First-principles data

vdW-DF2 gives cubic NaBaCoH<sub>6</sub> (F-43m) ([110]–[001] shear strain: +3.38%) (remark: doubtful) an average electron effective mass of 0.98 m₀. r2SCAN predicts that hexagonal RbTe (P-62m) (under 2 GPa) has an average electron effective mass of 0.23 m₀. PBEsol predicts that cubic PbTi<sub>2</sub>GeO<sub>6</sub> (Fm-3m) (under 8 GPa) (remark: doubtful) has an average electron effective mass of 0.61 m₀. r²SCAN+D3(BJ) predicts that C14H4S12 (P-1) has an average electron effective mass of 2.49 m₀. r2SCAN gives orthorhombic AgC<sub>2</sub>N<sub>3</sub> (Pnma) (+2.4% isotropic strain within the (100) plane) an average electron effective mass of 0.83 m₀. r2SCAN predicts that hexagonal SnZnSSe (P6<sub>3</sub>mc) has an average electron effective mass of 0.86 m₀. TM gives triclinic SnCd<sub>2</sub>ZnSe<sub>4</sub> (P1) an average electron effective mass of 0.54 m₀. LDA gives Cu2Bi2O2SSe (P4mm) an average electron effective mass of 0.19 m₀. r2SCAN predicts that orthorhombic LaAuSnS<sub>3</sub> (Cmcm) has an average electron effective mass of 0.45 m₀. PBEsol predicts that tetragonal CaWO<sub>4</sub> (I4<sub>1</sub>/a) has an average electron effective mass of 3.43 m₀. LDA predicts that C10H10Br2N2 (P-1) (at 4 GPa) has an average electron effective mass of 1.99 m₀. r2SCAN predicts that trigonal ordered Ba<sub>1.5</sub>Sr<sub>0.5</sub>SnO<sub>3</sub> (P-3m1) has an average electron effective mass of 0.59 m₀. PBEsol+D3(BJ) predicts that villiaumite (NaF) (+0.8% isotropic strain within the (001) plane) has an average electron effective mass of 0.55 m₀. HSE06 predicts that orthorhombic Zn<sub>3</sub>STe<sub>2</sub> (Imm2) has an average electron effective mass of 0.15 m₀. TASK gives cubic Sr<sub>2</sub>HfSnO<sub>6</sub> (Fm-3m) (under 10 GPa) an average electron effective mass of 0.41 m₀. EV93 gives CuHg2AlTe4 (Pmn21) an average electron effective mass of 0.06 m₀. r2SCAN predicts that monoclinic ordered Ga<sub>0.25</sub>Sc<sub>0.75</sub>N (C2/m) has an average electron effective mass of 0.36 m₀. PBEsol gives normal spinel Mg<sub>2</sub>SnO<sub>4</sub> an average electron effective mass of 0.26 m₀. GLLB-SC predicts that Hg3Be5S7Se (P3m1) has an average electron effective mass of 0.31 m₀. GLLB-SC gives tetragonal ordered MgSe<sub>0.5</sub>S<sub>0.5</sub> (P-4m2) ([100] axis strained uniaxially by -1%) an average electron effective mass of 0.29 m₀. HSE06+D3(BJ) gives trigonal La<sub>2</sub>SiBr<sub>2</sub> (P-3m1) an average electron effective mass of 0.28 m₀. PBEsol predicts that rhombohedral Ba<sub>3</sub>V<sub>2</sub>O<sub>8</sub> (R-3m) has an average electron effective mass of 1.95 m₀. r²SCAN+SOC gives trigonal RbHgTlCl<sub>6</sub> (P312) an average electron effective mass of 0.86 m₀. LDA gives tetragonal KAgH<sub>3</sub> (I4/mmm) (remark: doubtful: the gap is so narrow that the bands may be inverted) an average electron effective mass of 0.14 m₀. PBEsol gives monoclinic In<sub>2</sub>Ga<sub>2</sub>GeO<sub>8</sub> (C2/m) (-2% isotropic strain within the (001) plane) an average electron effective mass of 0.24 m₀. mTASK gives tetragonal AgCuCdSiTe<sub>4</sub> (I-4) an average electron effective mass of 0.14 m₀. PBEsol predicts that CsRbBr2F4 (R-3m) has an average electron effective mass of 1.55 m₀. r2SCAN predicts that trigonal Li<sub>2</sub>CdSTe (P3m1) (+1.5% isotropic strain within the (0001) plane) has an average electron effective mass of 0.19 m₀. r2SCAN gives tetragonal AgAlSiTe<sub>4</sub> (I-4) (uniaxial ε_[001] = +2.4%, ε<sub>⊥</sub> = 0) an average electron effective mass of 0.54 m₀. HLE17 predicts that monoclinic C<sub>18</sub>H<sub>14</sub>N<sub>2</sub>O<sub>2</sub>Se<sub>2</sub> (P2<sub>1</sub>/c) has an average electron effective mass of 7.08 m₀. LAK gives tetragonal Pb<sub>2</sub>AgCuS<sub>2</sub>F<sub>2</sub> (P-4m2) an average electron effective mass of 0.68 m₀. HSE06+D3 predicts that CaSe (R-3m) has an average electron effective mass of 0.34 m₀.